formula, space group, functional, in-plane (ab) hole effective mass [m_e], c-axis hole effective mass [m_e]
NbAgTeO6, "P-31c, no. 163", r²SCAN, 2.4, 1.6